the aqueous SnF3-OSn(OH)3 + F⁻ reaction (Sn–O cleavage, SnO2 cluster model) (explicit solvation by 3 further H2O, 1 mol dm⁻³ etchant, mechanism in which the metal first coordinates the new ligand) was studied in ωB97M-V/SMD//B3LYP-D4 (remark: this method missed its lab check; the change with temperature is unreliable; rough, as its top isn't a saddle; the metal has fewer neighbors than in many solids, so may react far more easily than its film; the metal may hold too few waters; ωB97M-V's barriers on metals are below measured ones; forms with a further bridge, which can be much lower, were left out), where its Gibbs free energy of activation ΔG‡ at 80 °C for the greatest climb from the reactants or any previously reached minimum equals 79.3 kJ mol⁻¹ and its log10 of the per-bond transition state theory rate in s⁻¹ at 80 °C in 1 M etchant equals 1.1.
Within ωB97M-V/SMD//B3LYP-D4, the aqueous cleavage of the Si-N bond of SiF3-NHSiF3 (a cluster model of silicon nitride) by HF2⁻ (3 further explicit waters, etchant at 1 mol/L, associative path) (remark: this method missed its lab check; the change with temperature is unreliable; ωB97M-V's Si-N barriers are far below those from measured etch rates) is found to have a Gibbs free energy of activation ΔG‡ at 80 °C for the greatest climb from the reactants or any previously reached minimum of 36.8 kJ mol⁻¹ and a log10 of the per-bond transition state theory rate in s⁻¹ at 80 °C in 1 M etchant of 7.4.
the aqueous cleavage of the Ge-O bond of Ge(OH)3-OSiH3 (a cluster model of SiGe's oxide) by oxalic acid (3 additional explicit water molecules, 1 M etchant, associative mechanism) was studied in ωB97M-V/SMD//B3LYP-D4 (remark: this method missed its lab check; the change with temperature is unreliable), where its Gibbs free energy of activation ΔG‡ at 80 °C for the greatest climb from the reactants or any previously reached minimum equals 63.0 kJ mol⁻¹ and its log10 of the per-bond transition state theory rate in s⁻¹ at 80 °C in 1 M etchant equals 3.6.
Within ωB97M-V/SMD//B3LYP-D4, the aqueous cleavage of the Si-O bond of Si(OH)F2-OH by HF2⁻ with NH4⁺ (1 M pre-complexed etchant, +3 explicit H2O, associative route) (remark: this method missed its lab check; the change with temperature is unreliable) is found to have a Gibbs free energy of activation ΔG‡ at 80 °C for the greatest climb from the reactants or any previously reached minimum of 36.5 kJ mol⁻¹ and a common logarithm of the transition-state theory (TST) rate per bond per second with 1 molar pre-associated etchant at 80 °C of 7.5.
the aqueous cleavage of the Si-N bond of SiF3-N(SiH3)2 (a cluster model of silicon nitride) by OH⁻ (no further explicit waters, etchant at 1 mol/L, associative path) was studied in ωB97M-V/SMD//B3LYP-D4 (remark: this method missed its lab check; the change with temperature is unreliable; with so few waters the barrier may be far off; ωB97M-V's Si-N barriers are far below those from measured etch rates), where its Gibbs free energy of activation ΔG‡ at 80 °C for the greatest climb from the reactants or any previously reached minimum equals 99.7 kJ mol⁻¹ and its log10 of the per-bond transition state theory rate in s⁻¹ at 80 °C in 1 M etchant equals -1.9.
Within ωB97M-V/SMD//B3LYP-D4, the aqueous cleavage of the Ge-Si bond of GeH2(SiH3)-SiH3 (a cluster model of SiGe) by HF (6 further explicit waters, etchant at 1 mol/L, direct path with no adduct) (remark: this method missed its lab check; the change with temperature is unreliable; ωB97M-V's barriers for Ge and SiGe are far above those from measured etch rates) is found to have a Gibbs free energy of activation ΔG‡ at 80 °C for the greatest climb from the reactants or any previously reached minimum of 178.6 kJ mol⁻¹ and a log10 of the per-bond transition state theory rate in s⁻¹ at 80 °C in 1 M etchant of -13.5.
Within ωB97M-V/SMD//B3LYP-D4, the aqueous cleavage of the Si-C bond of Si(OH)2-CH2 in the ring Si(OH)2CH2(SiH2CH2) (a cluster model of SiC or SiCO) by F⁻ (3 additional explicit water molecules, 1 M etchant, associative mechanism) (remark: this method missed its lab check; the change with temperature is unreliable) is found to have a Gibbs free energy of activation ΔG‡ at 80 °C for the greatest climb from the reactants or any previously reached minimum of 79.8 kJ mol⁻¹ and a log10 of the per-bond transition state theory rate in s⁻¹ at 80 °C in 1 M etchant of 1.1.
OH⁻-induced Si–Si cleavage of SiH(SiH3)2-SiH3 in water (cluster model for Si) (3 additional explicit water molecules, 1 M etchant, associative mechanism) was studied in ωB97M-V/SMD//B3LYP-D4 (remark: this method missed its lab check; the change with temperature is unreliable), where its Gibbs free energy of activation ΔG‡ at 80 °C for the greatest climb from the reactants or any previously reached minimum equals 66.7 kJ mol⁻¹ and its log10 of the per-bond transition state theory rate in s⁻¹ at 80 °C in 1 M etchant equals 3.0.